tetragonal NiFe₃Cr₄ [P4̄m2] | r2SCAN (remark: doubtful: it includes the strain energy of another functional's geometry) | ΔH_f: 0.37 eV/atom